Simulation summary

crystal; symmetry; case; theory; remark; result
tetragonal AgMg₂InTe₄; I-42m, tetragonal; Al substituting for Mg, at the defect's most favorable μ limit; r2SCAN+rVV10 with HSE06 band edges; further charges may be stable; "formation energy with Fermi level at valence band top (charge +1) -0.81 eV; formation energy with Fermi level at valence band top (charge -1) 3.23 eV"
tetragonal HgBeTe₂(101) slab; I-42d, tetragonal; a half-occupied layer of Hg termination above Te, from the bulk band edges; r2SCAN+rVV10; -; electron affinity 3.8 eV
sodalite-type Mg₄P₆N₁₂S; -; Tb substituting for Mg; r2SCAN with HSE06 band edges; -; emission width at 300 K (hole capture at charge 0) 0.63 eV
monoclinic CaLa₅Y₆(001) slab; C2/m, monoclinic; a half-occupied layer of CaLa₂ termination above 3 Y; r²SCAN; -; work function 2.8 eV
monoclinic Ti₃SnO₈(001) slab; P2, monoclinic; O termination above O and 2 Ti and, on the other side, 2 O termination above TiSn; r²SCAN; -; "mean surface energy 1.39 J/m²; filled surface states above valence top 0.26 eV; mean tensile surface stress averaged over directions 0.8 N/m"
tetragonal Zn₂GeSiP₄; I-4, tetragonal; Fe substituting for Zn, Wyckoff position 2c at (0, 0.5, 0.25); HSE; -; "transition level above valence band (0/-1) 1.55 eV; transition level below conduction band (0/-1) 0.34 eV"
tetragonal Ca₃ZnO₄(210) slab; P4/mmm, tetragonal; CaZnO₂ termination above Ca₂O₂, from the bulk band edges; r²SCAN; -; ionization energy 4.2 eV
cubic GaAl₃P₄; P-43m, cubic; Mg substituting for Al; HSE; further charges may be stable; "transition level above valence band (0/-1) 0.12 eV; transition level below conduction band (0/-1) 2.19 eV"
Sr2Cu2HfS5; C2/m; (10-1) surface, ending in Cu over S, from the bulk band edges; r²SCAN; -; ionization energy 4.7 eV
monoclinic HfZrO₄; Pc, monoclinic; complex formed by La substituting for Hf and Sc substituting for Hf, chemically ordered alloy; HSE; -; net spin moment (charge -2) 0 μB
monoclinic AgAuCl₄; C2/c, monoclinic; F substituting for Cl, 8f position, fractional coordinates 0.12, 0.02, 0.41, with the compound's decomposition products as reservoirs; r2SCAN+rVV10 with HSE06 band edges; -; formation energy with Fermi level in mid gap 0.15 eV
monoclinic Li₂SnSe₃; Cc, monoclinic; Sn vacancy; HSE; -; "transition level above valence band (+2/+1) 0.72 eV; transition level below conduction band (+2/+1) 1.49 eV; transition level above valence band (+1/0) 0.88 eV; transition level below conduction band (+1/0) 1.33 eV; transition level above valence band (0/-2) 1.61 eV; transition level below conduction band (0/-2) 0.60 eV"
orthorhombic Ta₃O₇F(010) slab; Cmmm, orthorhombic; O termination above Ta, from the bulk band edges; r²SCAN; -; ionization energy 6.4 eV
pyrochlore Bi₂Ru₂O₇; -; neutral Bi vacancy, Bi-rich conditions; r²SCAN; Another defect let the crystal relax to a form that is 3 meV per atom lower, so the crystal may be unstable, though in a metal so small a gain may come from the sampling of k-points; formation energy 1.0 eV
orthorhombic Rb₄Mg₃H₁₀(010) slab; Cmce, orthorhombic; RbH termination above Mg, from the bulk band edges; r²SCAN; -; ionization energy 3.7 eV
C; Fd-3m; Sn on C's site next to a vacancy of C; HSE; -; "net spin moment (charge +2) 0 μB; net spin moment (charge +1) 1 μB; net spin moment (charge 0) 2 μB; net spin moment (charge -1) 1 μB; net spin moment (charge -2) 0 μB"
NH4BPO4F; P213; (110) surface, ending in 2 H (out of 3 H) over half a plane of N2O2, H, H (out of 3 H) and H, from the bulk band edges; HSE; -; ionization energy 8.4 eV
Cs2ZrF6; P-3m1; interstitial F; r2SCAN with HSE06 band edges; -; "unpaired electrons (charge +1) 0.00; unpaired electrons (charge 0) 1; unpaired electrons (charge -1) 0.00"
orthorhombic CrSeI; Cmcm, orthorhombic; -; r2SCAN+rVV10; -; volume 29 Å³ per atom
tetragonal AgCd₂GaTe₄(001) slab; I-42m, tetragonal; a half-occupied layer of Cd termination above 2 Te, from the bulk band edges; r2SCAN+rVV10; -; ionization energy 5.1 eV
YSc3O6; Ia-3; (111) surface, ending in 3 O over 6 O; r²SCAN; -; surface energy 1.1 J/m²
D019 Mn₃Ga(10-10) slab; P6₃/mmc, hexagonal; MnGa termination above 2 Mn; r²SCAN; -; moment within spheres of topmost atoms (Mn) 4.11 μB
CuAu-ordered InAlAs₂; P-4m2, tetragonal; Al vacancy; r2SCAN+rVV10 with HSE06 band edges; further charges may be stable; "unpaired electrons (charge +1) 0.00; unpaired electrons (charge -2) 1; unpaired electrons (charge -3) 0.00"
orthorhombic MgB₄(001) slab; Pnma, orthorhombic; 2 B termination above MgB₂; r²SCAN; -; surface energy 2.5 J/m²